Relaxed structures from a DFT study of Zr on Y's site in Y2O3 (Ia-3)

They can include metastable forms and reference structures, such as a clean host or a free molecule. Learned potentials proposed many of the starting structures, and made any amorphous part.

A periodic cell (O96Y63Zr, charge -1), relaxed in HSE06:
160
Lattice="0 -10.6089 -10.6089 -10.6089 10.6089 0 10.6089 0 -10.6089" pbc="T T T"
O 6.77 -6.684 -20.171
O 9.558 -9.111 -19.838
O 1.376 -1.026 -19.723
Y 7.6 -5.304 -18.574
Y -2.307 0.007 -18.563
Y 5.306 -2.654 -18.223
Y -0.001 2.652 -18.215
O 9.224 -6.35 -17.403
O 3.925 -4.273 -17.424
O 1.38 1.041 -17.402
O 6.341 -6.797 -17.306
O 1.043 -3.808 -17.293
O -1.045 -1.48 -17.29
O 6.789 -3.933 -16.957
O 3.811 -1.386 -16.961
O -1.488 1.384 -16.955
Y 7.954 -7.608 -15.916
Y 5.298 -5.315 -15.921
Y 2.648 -3 -15.911
Y -2.656 -2.303 -15.911
Y 0.003 0.004 -15.907
Y 2.66 2.3 -15.915
Y 0.008 5.299 -15.906
O 3.819 -6.689 -14.864
O -1.483 -3.917 -14.866
O 9.118 -3.937 -14.873
O 1.497 -1.376 -14.868
O -3.81 1.382 -14.869
O 4.261 -3.82 -14.545
O -4.254 -1.484 -14.529
O 6.343 -1.495 -14.54
O 1.049 1.495 -14.53
O -1.041 3.808 -14.527
O 3.926 -9.567 -14.425
O 6.684 -6.349 -14.432
O 1.384 -4.253 -14.419
O -1.372 -1.04 -14.42
O 3.935 1.035 -14.44
Y 5.307 -7.964 -13.614
Y 0.009 -2.637 -13.59
Y -2.305 -5.299 -13.268
Y 3 -5.308 -13.265
Y -2.978 0.008 -13.252
Y 2.324 0.008 -13.261
Y 7.616 -0.002 -13.275
Y -2.31 5.304 -13.264
Y 0.001 -7.954 -12.907
Y -5.303 -2.655 -12.913
Y 5.305 -2.658 -12.923
Y 0.017 2.669 -12.905
O 1.382 -6.348 -12.097
O -3.921 -4.252 -12.094
O 6.68 -4.266 -12.102
O 3.937 -1.056 -12.116
O -6.683 -1.041 -12.098
O -1.336 1.073 -12.086
O 4.39 3.87 -12.065
O 4.262 -6.8 -11.99
O -1.037 -3.809 -11.985
O 1.068 -1.445 -11.976
O -4.253 1.489 -11.994
O 6.385 1.478 -12.014
O 1.429 4.193 -11.968
O -1.062 6.81 -11.997
O -1.497 -6.681 -11.652
O 3.813 -3.929 -11.662
O -3.809 -1.372 -11.651
O 6.804 -1.389 -11.674
O 1.585 1.454 -11.673
O -1.482 3.945 -11.66
O 1.491 -9.228 -11.639
Y -0.003 -10.603 -10.607
Y 2.652 -7.606 -10.607
Y -0.001 -5.305 -10.607
Y 5.302 -5.3 -10.605
Y -2.645 -2.986 -10.602
Y -7.955 -2.291 -10.606
Y 2.651 -2.31 -10.606
Y -5.302 0.005 -10.611
Y 5.325 -0.004 -10.64
Y -2.653 2.315 -10.61
Y 7.952 2.307 -10.619
Y 0.002 5.35 -10.626
Y 5.271 5.275 -10.642
Y -2.664 7.614 -10.607
Y 0.101 0.103 -10.489
Zr 2.427 2.824 -10.32
O 3.896 1.452 -9.718
O 1.494 -3.95 -9.568
O -6.8 1.383 -9.569
O -3.821 3.933 -9.571
O 1.485 6.727 -9.558
O -1.498 9.239 -9.563
O -1.472 -1.369 -9.54
O 1.04 -6.802 -9.227
O -4.262 -3.815 -9.226
O -6.348 -1.483 -9.227
O 4.253 -1.444 -9.246
O -1.145 1.506 -9.213
O 0.991 3.933 -9.235
O 3.791 4.157 -9.185
O -4.276 6.808 -9.235
O -1.386 -4.27 -9.123
O 1.387 -1.138 -9.094
O -3.951 1.042 -9.117
O 6.689 1.044 -9.125
O -6.689 4.261 -9.12
O -1.387 6.376 -9.125
Y -0.007 -2.663 -8.292
Y -5.303 2.656 -8.308
Y 5.3 2.651 -8.334
Y -0.006 7.972 -8.304
Y 2.909 0.136 -8.065
Y 2.303 -5.307 -7.951
Y -7.606 0.004 -7.957
Y -2.315 -0.001 -7.952
Y -2.99 5.307 -7.953
Y 2.282 5.323 -7.953
Y 0.135 2.535 -7.685
Y -5.336 7.99 -7.613
O -3.931 -1.058 -6.796
O -1.373 4.278 -6.804
O -6.688 6.348 -6.797
O -3.923 9.571 -6.797
O 1.046 -3.828 -6.67
O -1.055 -1.508 -6.667
O -6.348 1.488 -6.693
O 4.256 1.498 -6.722
O -4.255 3.815 -6.697
O 1.397 0.957 -6.647
O -1.461 1.361 -6.354
O -9.122 3.914 -6.351
O 1.508 3.91 -6.358
O -3.82 6.697 -6.354
O 3.814 -1.388 -6.328
Y -2.654 -2.317 -5.302
Y -5.296 0.001 -5.31
Y -0.012 -0.014 -5.272
Y 5.282 -0.01 -5.328
Y 2.651 2.286 -5.298
Y -2.615 2.999 -5.342
Y -5.3 5.306 -5.306
Y -0.007 5.285 -5.324
Y -7.945 7.607 -5.294
O -3.788 1.368 -4.29
O -6.793 3.914 -4.28
O 1.49 -1.404 -4.226
O 1.043 1.485 -3.884
O -1.032 3.816 -3.923
O -6.346 6.778 -3.909
O -1.389 -1.078 -3.792
O -3.898 4.263 -3.844
O -9.235 6.307 -3.781
Y 0.007 -2.666 -2.996
Y -5.285 2.66 -3.012
Y 2.301 -0.003 -2.645
Y -7.589 5.248 -2.601
O -1.375 1.045 -1.491
O -9.57 9.12 -1.369
O -6.802 6.694 -1.033

A periodic cell (O96Y63Zr, net moment 1 μB), relaxed in HSE06:
160
Lattice="0 -10.6089 -10.6089 -10.6089 10.6089 0 10.6089 0 -10.6089" pbc="T T T"
O 6.801 -6.684 -20.169
O 9.609 -9.207 -19.901
O 1.317 -1.001 -19.816
Y 7.609 -5.3 -18.564
Y -2.294 -0.004 -18.565
Y 5.298 -2.648 -18.217
Y 0.008 2.632 -18.242
O 9.233 -6.358 -17.416
O 3.926 -4.259 -17.399
O 1.375 1.036 -17.403
O 6.351 -6.79 -17.292
O 1.049 -3.809 -17.293
O -1.042 -1.493 -17.292
O 6.792 -3.92 -16.961
O 3.802 -1.376 -16.966
O -1.488 1.382 -16.982
Y 7.961 -7.608 -15.92
Y 5.309 -5.3 -15.909
Y 2.654 -3 -15.909
Y -2.655 -2.307 -15.915
Y -0.002 -0.001 -15.91
Y 2.653 2.301 -15.915
O 3.819 -6.683 -14.867
O -1.492 -3.925 -14.87
O 9.114 -3.913 -14.862
O 1.486 -1.381 -14.869
O -3.808 1.378 -14.873
O 4.257 -3.817 -14.529
O -4.261 -1.492 -14.534
O 6.356 -1.495 -14.521
O 1.043 1.488 -14.535
O -1.042 3.813 -14.536
O 3.926 -9.56 -14.418
O 6.689 -6.352 -14.426
O 1.379 -4.264 -14.418
O -1.383 -1.045 -14.426
O 3.926 1.042 -14.424
Y 5.309 -7.955 -13.609
Y -0.002 -2.653 -13.611
Y -2.306 -5.307 -13.264
Y 3.001 -5.312 -13.257
Y -3.001 -0.002 -13.262
Y 2.301 0 -13.261
Y -2.297 5.297 -13.261
Y 7.644 -0.046 -13.219
Y -0.003 -7.956 -12.903
Y -5.307 -2.655 -12.916
Y 5.297 -2.652 -12.906
Y 0.002 2.65 -12.911
O 1.382 -6.373 -12.097
O -3.925 -4.261 -12.101
O 6.697 -4.253 -12.104
O -6.683 -1.042 -12.102
O 3.911 -1.04 -12.095
O -1.38 1.04 -12.101
O 1.385 4.253 -12.094
O 4.252 -6.807 -11.985
O -1.044 -3.817 -11.992
O 1.04 -1.491 -11.99
O -4.26 1.486 -11.99
O 6.377 1.486 -11.982
O 4.267 3.81 -11.988
O -1.02 6.743 -11.993
O -1.493 -6.683 -11.651
O 3.813 -3.927 -11.651
O -3.817 -1.383 -11.654
O 1.491 1.38 -11.652
O 1.402 -9.292 -11.61
O 6.743 -1.384 -11.629
O -1.485 3.911 -11.649
Zr 10.513 -0.096 -10.705
Y -2.609 7.643 -10.655
Y 2.632 -7.633 -10.601
Y -0.001 -5.301 -10.611
Y 5.31 -5.299 -10.608
Y -2.653 -3.002 -10.611
Y -7.956 -2.294 -10.613
Y 2.65 -2.302 -10.607
Y -5.301 -0.002 -10.61
Y 0 0 -10.609
Y 5.296 0.005 -10.604
Y -2.652 2.301 -10.61
Y 7.963 2.303 -10.597
Y 2.656 3.001 -10.608
Y 0.005 5.296 -10.604
O 1.489 -3.925 -9.567
O -1.491 -1.381 -9.569
O -6.794 1.375 -9.573
O 3.814 1.386 -9.557
O -3.815 3.926 -9.567
O 1.498 6.694 -9.558
O -1.443 9.262 -9.558
O 1.036 -6.794 -9.234
O -4.264 -3.809 -9.231
O -6.372 -1.488 -9.227
O 4.254 -1.485 -9.225
O -1.043 1.491 -9.23
O 1.053 3.814 -9.223
O -4.249 6.807 -9.239
O -1.381 -4.26 -9.124
O 1.38 -1.043 -9.118
O -3.925 1.043 -9.121
O 6.694 1.051 -9.112
O -6.695 4.251 -9.126
O 3.928 4.264 -9.117
O -1.372 6.376 -9.123
Y 0 -2.652 -8.308
Y -5.306 2.653 -8.308
Y 5.307 2.656 -8.3
Y 0.012 7.963 -8.306
Y 2.301 -5.306 -7.956
Y -7.633 0.008 -7.977
Y -2.302 0.001 -7.959
Y 3.001 0.001 -7.953
Y -2.998 5.317 -7.968
Y 2.309 5.307 -7.953
Y 0.001 2.656 -7.608
Y -5.305 7.954 -7.614
O -3.927 -1.042 -6.796
O 1.386 1.052 -6.795
O -1.379 4.266 -6.799
O -6.69 6.348 -6.795
O -3.923 9.562 -6.797
O 1.042 -3.815 -6.683
O -1.04 -1.486 -6.698
O -6.357 1.483 -6.696
O 4.264 1.491 -6.681
O -4.261 3.814 -6.69
O -1.485 1.385 -6.356
O -9.125 3.913 -6.358
O -3.817 6.684 -6.352
O 3.81 -1.379 -6.343
O 1.492 3.928 -6.345
Y 0.001 -5.299 -5.299
Y -2.652 -2.297 -5.312
Y -5.299 0.001 -5.299
Y 0.005 0.005 -5.313
Y 5.305 -0.002 -5.305
Y 2.656 2.309 -5.303
Y -2.655 2.995 -5.305
Y -5.308 5.301 -5.308
Y -0.002 5.304 -5.304
Y -7.967 7.611 -5.292
O -6.794 3.919 -4.261
O 1.486 -1.373 -4.233
O -3.801 1.37 -4.25
O -1.384 -1.02 -3.866
O 1.051 1.497 -3.915
O -1.046 3.812 -3.923
O -6.352 6.792 -3.925
O -3.925 4.257 -3.817
O -9.239 6.36 -3.802
Y -0.046 -2.61 -2.966
Y -5.291 2.641 -2.998
Y -7.613 5.303 -2.655
Y 2.304 0.012 -2.647
O -1.347 1.051 -1.443
O -9.557 9.166 -1.347
O -6.797 6.686 -1.047
Y -5.305 5.305 -0.002

A periodic cell (O96Y63Zr, charge +1), relaxed in HSE06:
160
Lattice="0 -10.6089 -10.6089 -10.6089 10.6089 0 10.6089 0 -10.6089" pbc="T T T"
O 6.79 -6.684 -20.175
O 9.577 -9.12 -19.845
O 1.378 -1.039 -19.75
Y 7.608 -5.304 -18.566
Y -2.306 0.003 -18.562
Y 5.304 -2.654 -18.225
Y 0.001 2.654 -18.213
O 9.227 -6.347 -17.398
O 3.926 -4.264 -17.402
O 1.379 1.041 -17.406
O 6.35 -6.795 -17.29
O 1.047 -3.819 -17.297
O -1.05 -1.491 -17.299
O 6.79 -3.925 -16.957
O 3.815 -1.384 -16.971
O -1.497 1.38 -16.957
Y 7.95 -7.612 -15.91
Y 5.303 -5.309 -15.913
Y 2.655 -3.002 -15.913
Y -2.65 -2.309 -15.914
Y 0 -0.001 -15.911
Y 2.653 2.303 -15.912
O 3.815 -6.716 -14.859
O -1.489 -3.932 -14.871
O 9.125 -3.919 -14.862
O 1.489 -1.383 -14.871
O -3.857 1.376 -14.865
O 4.26 -3.824 -14.532
O -4.263 -1.495 -14.533
O 6.357 -1.49 -14.532
O 1.043 1.49 -14.534
O -1.048 3.817 -14.533
O 6.679 -6.358 -14.409
O 1.382 -4.266 -14.422
O -1.386 -1.046 -14.423
O 3.925 1.044 -14.426
O 3.828 -9.649 -14.334
Y 5.297 -7.957 -13.597
Y 0.001 -2.653 -13.609
Y -2.304 -5.304 -13.262
Y 3.002 -5.304 -13.26
Y -3.007 0 -13.261
Y 2.304 0 -13.261
Y 7.612 0 -13.261
Y -2.304 5.304 -13.261
Y -0.003 -7.952 -12.919
Y -5.312 -2.652 -12.925
Y 5.305 -2.651 -12.913
Y 0.001 2.653 -12.914
O -6.781 -0.96 -12.189
O 1.384 -6.377 -12.098
O -3.93 -4.251 -12.113
O 6.694 -4.254 -12.096
O 3.925 -1.044 -12.097
O -1.386 1.046 -12.1
O 1.382 4.265 -12.101
O 4.267 -6.79 -11.985
O -1.048 -3.817 -11.99
O 1.043 -1.49 -11.989
O -4.263 1.495 -11.99
O 6.357 1.49 -11.991
O 4.26 3.824 -11.991
O -1.021 6.818 -11.986
O 1.589 -9.303 -11.765
O -1.484 -6.69 -11.661
O 3.815 -3.925 -11.654
O -3.857 -1.376 -11.657
O 6.797 -1.376 -11.652
O 1.489 1.383 -11.652
O -1.489 3.932 -11.651
Y 2.672 -7.604 -10.61
Y -5.306 -5.3 -10.609
Y -0.001 -5.306 -10.609
Y 5.311 -5.298 -10.608
Y -2.659 -2.997 -10.613
Y -7.965 -2.291 -10.615
Y 2.653 -2.303 -10.61
Y -5.314 0.026 -10.614
Y 0 0.001 -10.612
Y 5.305 0.001 -10.608
Y 10.599 0.004 -10.602
Y -2.65 2.309 -10.609
Y 7.953 2.308 -10.608
Y 2.655 3.002 -10.609
Y 0.003 5.303 -10.606
Y -2.652 7.613 -10.609
O 1.488 -3.927 -9.564
O -1.497 -1.38 -9.566
O -6.805 1.383 -9.565
O 3.815 1.384 -9.552
O -3.815 3.925 -9.562
O 1.496 6.698 -9.575
O -1.475 9.239 -9.58
O -6.355 -1.491 -9.265
O 1.05 -6.808 -9.237
O -4.259 -3.814 -9.232
O 4.259 -1.486 -9.225
O -1.05 1.491 -9.223
O 1.047 3.818 -9.225
O -4.257 6.798 -9.228
O -1.382 -4.262 -9.125
O 1.379 -1.041 -9.117
O -3.935 1.039 -9.129
O 6.688 1.049 -9.116
O -6.688 4.259 -9.126
O 3.926 4.264 -9.12
O -1.377 6.355 -9.118
Y 0.001 -2.654 -8.31
Y -5.304 2.655 -8.302
Y 5.304 2.654 -8.297
Y 0.001 7.957 -8.304
Y 2.303 -5.304 -7.957
Y -7.611 0.002 -7.955
Y -2.306 -0.003 -7.961
Y 2.998 -0.002 -7.959
Y -2.996 5.304 -7.957
Y 2.307 5.304 -7.957
Y 0.001 2.652 -7.61
Y -5.304 7.953 -7.612
O -3.921 -1.049 -6.798
O 1.379 1.039 -6.772
O -1.377 4.253 -6.795
O -6.688 6.35 -6.788
O -3.935 9.57 -6.785
O 1.05 -3.801 -6.676
O -1.032 -1.489 -6.678
O -6.35 1.486 -6.688
O -4.256 3.811 -6.686
O 4.254 1.491 -6.649
O -3.815 6.684 -6.352
O 3.804 -1.383 -6.349
O -1.475 1.37 -6.334
O -9.121 3.927 -6.35
O 1.496 3.911 -6.338
Y -0.001 -5.303 -5.305
Y -2.656 -2.308 -5.306
Y -5.304 -0.001 -5.306
Y -0.01 -0.004 -5.312
Y 2.644 2.291 -5.299
Y -2.652 2.996 -5.305
Y -5.298 5.298 -5.306
Y 0.003 5.306 -5.308
Y -7.936 7.604 -5.303
Y -5.314 10.583 -5.299
O -3.812 1.376 -4.262
O -6.794 3.925 -4.259
O 1.589 -1.305 -4.148
O 1.087 1.402 -3.86
O -1.021 3.791 -3.927
O -6.342 6.79 -3.929
O -1.361 -1.048 -3.816
O -3.915 4.254 -3.818
O -9.225 6.377 -3.815
Y -0.003 -2.657 -2.995
Y -5.304 2.651 -3.001
Zr 2.28 0 -2.652
Y -7.607 5.304 -2.653
O -1.361 1.048 -1.489
O -9.522 9.207 -1.445
O -6.794 6.716 -1.055

A periodic cell (O96Y63Zr, charge +1), relaxed in HSE06:
160
Lattice="0 -10.6089 -10.6089 -10.6089 10.6089 0 10.6089 0 -10.6089" pbc="T T T"
O 6.807 -6.697 -20.179
O 9.686 -9.211 -19.9
O 1.32 -0.924 -19.82
Y 7.609 -5.303 -18.567
Y -2.287 -0.012 -18.57
Y 5.297 -2.654 -18.221
Y 0.024 2.652 -18.216
O 9.234 -6.358 -17.414
O 3.921 -4.258 -17.402
O 1.385 1.039 -17.399
O 6.352 -6.793 -17.298
O 1.04 -3.803 -17.306
O -1.047 -1.492 -17.332
O 6.791 -3.923 -16.963
O 3.805 -1.376 -16.967
O -1.493 1.376 -17.002
Y 7.956 -7.612 -15.922
Y 5.304 -5.306 -15.915
Y 2.652 -3.001 -15.912
Y -2.655 -2.309 -15.92
Y 0.002 -0.004 -15.913
Y 2.656 2.302 -15.906
O 3.817 -6.688 -14.867
O -1.495 -3.93 -14.873
O 9.12 -3.919 -14.869
O 1.483 -1.382 -14.874
O -3.813 1.377 -14.874
O 4.256 -3.819 -14.532
O -4.262 -1.495 -14.539
O 6.35 -1.49 -14.529
O 1.04 1.485 -14.537
O -1.045 3.81 -14.539
O 3.913 -9.57 -14.412
O 6.687 -6.353 -14.428
O 1.377 -4.265 -14.423
O -1.383 -1.048 -14.44
O 3.927 1.043 -14.423
Y 5.307 -7.958 -13.61
Y -0.003 -2.656 -13.612
Y -2.308 -5.311 -13.265
Y 2.998 -5.313 -13.263
Y -3.002 -0.004 -13.265
Y 2.302 -0.002 -13.261
Y 7.604 -0.027 -13.264
Y -2.304 5.294 -13.268
Y -0.011 -7.961 -12.897
Y -5.31 -2.656 -12.918
Y 5.295 -2.659 -12.914
Y 0 2.649 -12.913
O 1.377 -6.393 -12.103
O -3.929 -4.263 -12.105
O 6.69 -4.26 -12.099
O -6.722 -1.048 -12.101
O 3.926 -1.042 -12.097
O -1.382 1.042 -12.102
O 1.38 4.262 -12.094
O 4.252 -6.805 -11.985
O -1.047 -3.831 -11.993
O 1.043 -1.493 -11.992
O -4.264 1.482 -11.991
O 6.391 1.491 -11.988
O 4.263 3.811 -11.989
O -1.041 6.787 -11.996
O -1.491 -6.723 -11.657
O 3.811 -3.929 -11.655
O -3.83 -1.384 -11.657
O 6.788 -1.387 -11.651
O 1.491 1.38 -11.654
O -1.487 3.925 -11.651
O 1.399 -9.29 -11.533
Y 2.653 -7.606 -10.585
Y -0.003 -5.304 -10.608
Y 5.304 -5.306 -10.611
Y -2.655 -3.003 -10.613
Y -7.96 -2.288 -10.621
Y 2.65 -2.304 -10.61
Y -5.303 0.001 -10.613
Y -0.001 -0.002 -10.611
Y 5.302 -0.004 -10.609
Y -2.651 2.301 -10.611
Y 7.959 2.285 -10.6
Y 2.654 3 -10.608
Y 0.001 5.301 -10.613
Y -2.654 7.603 -10.636
O -1.4 9.287 -9.688
O 1.486 -3.928 -9.571
O -1.492 -1.383 -9.567
O -6.789 1.384 -9.57
O 3.828 1.381 -9.564
O -3.813 3.926 -9.566
O 1.49 6.72 -9.565
O 1.04 -6.79 -9.226
O -4.264 -3.814 -9.233
O -6.392 -1.494 -9.233
O 4.263 -1.485 -9.23
O -1.044 1.49 -9.229
O 1.046 3.828 -9.228
O -4.254 6.802 -9.236
O -1.381 -4.265 -9.127
O 1.381 -1.045 -9.119
O -3.927 1.039 -9.124
O 6.721 1.045 -9.12
O -6.692 4.257 -9.122
O 3.928 4.26 -9.117
O -1.378 6.39 -9.118
Y -0.001 -2.652 -8.308
Y -5.296 2.656 -8.307
Y 5.309 2.653 -8.303
Y 0.01 7.958 -8.325
Y 2.303 -5.297 -7.954
Y -7.605 0.024 -7.958
Y -2.303 -0.001 -7.96
Y 3.001 0.001 -7.956
Y -2.999 5.31 -7.958
Y 2.307 5.308 -7.956
Y 0.002 2.653 -7.609
Y -5.308 7.955 -7.611
O -3.929 -1.046 -6.799
O 1.382 1.045 -6.782
O -1.379 4.262 -6.798
O -6.688 6.35 -6.793
O -3.914 9.567 -6.809
O 1.044 -3.813 -6.683
O -1.041 -1.488 -6.684
O -6.351 1.487 -6.693
O 4.261 1.493 -6.682
O -4.257 3.816 -6.689
O -9.121 3.917 -6.352
O -3.818 6.685 -6.354
O 3.812 -1.38 -6.347
O -1.484 1.379 -6.347
O 1.494 3.927 -6.349
Y -0.001 -5.306 -5.306
Y -2.658 -2.305 -5.315
Y -5.305 -0.001 -5.306
Y -0.003 0 -5.308
Y 5.304 -0.001 -5.306
Y 2.654 2.306 -5.302
Y -2.653 2.998 -5.309
Y -5.305 5.303 -5.306
Y -0.001 5.303 -5.306
Y -7.957 7.609 -5.299
O -3.806 1.373 -4.255
O -6.792 3.92 -4.259
O 1.492 -1.379 -4.219
O 1.046 1.489 -3.889
O -1.041 3.8 -3.915
O -6.353 6.79 -3.924
O -1.386 -1.042 -3.822
O -3.923 4.255 -3.819
O -9.235 6.355 -3.808
Y -0.026 -2.655 -3.006
Y -5.298 2.651 -3
Y 2.286 0.009 -2.651
Y -7.61 5.3 -2.654
O -1.321 0.921 -1.401
O -9.687 9.208 -1.321
O -6.808 6.694 -1.042
Zr -0.001 -0.002 -0.002
Y -5.305 5.303 -0.002

A periodic cell (O96Y63Zr, net moment 1 μB), relaxed in HSE06:
160
Lattice="0 -10.6089 -10.6089 -10.6089 10.6089 0 10.6089 0 -10.6089" pbc="T T T"
O 6.773 -6.686 -20.182
O 9.565 -9.117 -19.835
O 1.382 -1.039 -19.726
Y 7.604 -5.306 -18.572
Y -2.304 0.002 -18.563
Y 5.304 -2.654 -18.223
Y 0.003 2.651 -18.215
O 9.227 -6.351 -17.405
O 3.925 -4.274 -17.423
O 1.383 1.042 -17.398
O 6.345 -6.797 -17.308
O 1.045 -3.814 -17.294
O -1.044 -1.485 -17.29
O 6.792 -3.93 -16.965
O 3.814 -1.387 -16.962
O -1.486 1.381 -16.955
Y 7.956 -7.61 -15.917
Y 5.302 -5.313 -15.92
Y 2.65 -3 -15.911
Y -2.656 -2.305 -15.913
Y 0.002 0.001 -15.908
Y 2.657 2.302 -15.913
O 3.817 -6.688 -14.87
O -1.486 -3.923 -14.869
O 9.119 -3.931 -14.871
O 1.499 -1.377 -14.864
O -3.813 1.378 -14.874
O 4.262 -3.819 -14.544
O -4.263 -1.488 -14.533
O 6.349 -1.492 -14.542
O 1.05 1.492 -14.523
O -1.038 3.81 -14.527
O 3.925 -9.568 -14.432
O 6.686 -6.351 -14.432
O 1.381 -4.257 -14.423
O -1.377 -1.045 -14.422
O 3.933 1.038 -14.433
Y 5.306 -7.962 -13.615
Y 0.005 -2.641 -13.597
Y -2.303 -5.307 -13.264
Y 3.001 -5.307 -13.264
Y -2.987 0.001 -13.258
Y 2.321 0.008 -13.262
Y 7.617 -0.001 -13.272
Y -2.309 5.305 -13.266
Y 0.005 -7.956 -12.91
Y -5.306 -2.657 -12.915
Y 5.307 -2.656 -12.923
Y 0.007 2.662 -12.908
O 1.382 -6.347 -12.098
O -3.936 -4.278 -12.094
O 6.685 -4.262 -12.101
O -6.684 -1.052 -12.1
O 3.934 -1.05 -12.114
O -1.34 1.06 -12.093
O 4.264 -6.798 -11.991
O -1.046 -3.809 -11.987
O 1.058 -1.443 -11.979
O -4.251 1.486 -11.997
O 6.378 1.491 -12.003
O 1.428 4.205 -11.988
O -1.05 6.799 -11.992
O 4.175 3.717 -11.917
O -1.49 -6.683 -11.651
O 3.815 -3.925 -11.66
O -3.813 -1.384 -11.656
O 6.804 -1.383 -11.67
O -1.48 3.937 -11.658
O 1.493 -9.229 -11.646
O 1.583 1.47 -11.649
Y 0.002 -10.607 -10.608
Y 2.654 -7.607 -10.608
Y 0.002 -5.304 -10.607
Y 5.303 -5.302 -10.608
Y -2.649 -2.995 -10.607
Y -7.956 -2.301 -10.607
Y 2.655 -2.304 -10.611
Y -5.303 0.001 -10.612
Y 5.322 0.003 -10.638
Y -2.656 2.311 -10.612
Y 7.965 2.303 -10.614
Y -0.011 5.336 -10.613
Y 5.283 5.279 -10.624
Y -2.661 7.614 -10.608
Y 0.068 0.071 -10.532
Zr 2.556 2.956 -10.492
O 3.873 1.462 -9.707
O 1.494 -3.934 -9.567
O -1.472 -1.365 -9.563
O -6.795 1.381 -9.568
O -3.817 3.93 -9.567
O 1.483 6.704 -9.561
O -1.493 9.232 -9.562
O 1.072 3.859 -9.285
O 1.043 -6.796 -9.226
O -4.28 -3.833 -9.237
O -6.347 -1.489 -9.231
O 4.256 -1.444 -9.243
O -1.099 1.511 -9.222
O 3.828 4.193 -9.178
O -4.269 6.804 -9.231
O -1.388 -4.26 -9.122
O 1.388 -1.095 -9.107
O -3.936 1.043 -9.123
O 6.688 1.044 -9.121
O -6.686 4.261 -9.119
O -1.383 6.358 -9.12
Y -0.001 -2.656 -8.3
Y 5.31 2.649 -8.332
Y -5.304 2.654 -8.307
Y -0.004 7.968 -8.303
Y 2.305 -5.305 -7.955
Y -7.605 0.002 -7.958
Y -2.31 0.001 -7.957
Y 2.953 0.09 -8.032
Y -2.997 5.304 -7.951
Y 2.293 5.322 -7.953
Y 0.074 2.586 -7.65
Y -5.325 7.978 -7.615
O -3.926 -1.051 -6.801
O -1.364 4.254 -6.815
O -6.686 6.351 -6.791
O -3.926 9.566 -6.797
O 1.045 -3.82 -6.674
O -1.05 -1.497 -6.68
O 1.385 0.999 -6.708
O -6.348 1.491 -6.688
O 4.252 1.5 -6.725
O -4.257 3.815 -6.684
O 3.796 -1.369 -6.361
O -1.471 1.374 -6.355
O 1.501 3.914 -6.373
O -9.115 3.92 -6.346
O -3.822 6.688 -6.347
Y -2.652 -2.311 -5.308
Y -5.299 -0.001 -5.311
Y -0.004 -0.01 -5.288
Y 5.29 -0.005 -5.324
Y 2.651 2.293 -5.301
Y -2.637 2.995 -5.32
Y -10.607 5.301 -5.304
Y -5.304 5.303 -5.299
Y -0.005 5.293 -5.316
Y -7.951 7.613 -5.304
O -3.813 1.379 -4.269
O 1.489 -1.397 -4.239
O -6.795 3.916 -4.236
O 1.046 1.487 -3.903
O -1.043 3.814 -3.926
O -6.356 6.78 -3.912
O -1.384 -1.062 -3.805
O -3.929 4.253 -3.805
O -9.234 6.313 -3.783
Y 0.002 -2.658 -2.997
Y -5.313 2.639 -2.985
Y 2.304 -0.003 -2.649
Y -7.616 5.273 -2.625
O -1.373 1.044 -1.49
O -9.566 9.117 -1.374
O -6.799 6.667 -1.041
